DFT results

Calculations on InTi2C (space group P63/mmc, #194) (-0.75% uniaxial strain along [0001]) with HSE06 yield a DOS within ~0.2 eV of E_F of 0.220 states/eV per atom, a strain energy per atom of 0.728 meV per atom and a tension-positive uniaxial stress of -1.998 GPa.
Calculations on WVSe3Te (space group P3m1, #156) (on the lattice of NbWSe3Te) with PBEsol+SOC yield a DOS within ~0.2 eV of E_F of 0.239 states/eV per atom, a highest spin magnetic moment among all atomic sites of 0.819 μB and a maximum absolute local orbital moment of 0.006 μB.